DFT results

crystal	system	method	remark	result
atomic O adsorbed on Mo(110) precovered with 5.3 Cl per nm²	1.12 nm² cell	RPBE//rev-vdW-DF2	the same calculation in rev-vdW-DF2 missed its lab check on clean surfaces	formation energy referenced to gas-phase H$_2$O and H$_2$ -0.93 eV; E$_{ads}$ − E$_{ads}$(clean surface), positive if weaker 0.48 eV
surface-bound CH$_2$N on silicon-terminated tetragonal MoSi$_2$(112)	-	optB88-vdW//rev-vdW-DF2	the same calculation in rev-vdW-DF2 missed its lab check	formation energy referenced to gas-phase CH$_4$, NH$_3$ and H$_2$ 0.90 eV
Al(CH3)F adsorbed on Al-terminated RuAl(100)	-	r²SCAN+rVV10//rev-vdW-DF2	the same calculation in rev-vdW-DF2 missed its lab check	E$_f$ (vs. Al(s), CH$_4$(g), HF(g), H$_2$(g)) -1.67 eV
C(CH$_3$)N(CH$_3$)SiN(CH$_3$) ring adsorbed on Ir(111)	-	r²SCAN+rVV10//rev-vdW-DF2	the same calculation in rev-vdW-DF2 missed its lab check	formation energy (gas-phase reference states: CH$_4$, NH$_3$, SiH$_4$, H$_2$) 1.73 eV
interstitial O in amorphous Ga-Zn oxide (Ga:Zn = 1:5)	mean over sites, Fermi level at the conduction band minimum, against ½O2	DFT-HSE06	a learned potential made the glass; not checked against measurements, and a related check on crystals missed	formation energy of the defect in the 0 charge state 0.80 eV; formation energy of the defect in the -2 charge state -1.47 eV
N(CH$_3$)$_2$ adsorbed on the W(110) surface	-	r²SCAN+rVV10//rev-vdW-DF2	the same calculation in rev-vdW-DF2 missed its lab check	formation energy referenced to gas-phase CH$_4$, NH$_3$ and H$_2$ 0.57 eV
Ru(CH2C(CH)CH2) adsorbed on Ru(0001)	-	optB88-vdW//rev-vdW-DF2	the same calculation in rev-vdW-DF2 missed its lab check	formation energy referenced to solid Ru and gas-phase CH$_4$ and H$_2$ 3.97 eV
Mo(N(CH3)2)(NH3) adsorbed on Mo/N-terminated β-Mo2N(001)	-	optB88-vdW//rev-vdW-DF2	the same calculation in rev-vdW-DF2 missed its lab check	E$_f$ (vs. Mo(s), CH$_4$(g), NH$_3$(g), H$_2$(g)) 0.75 eV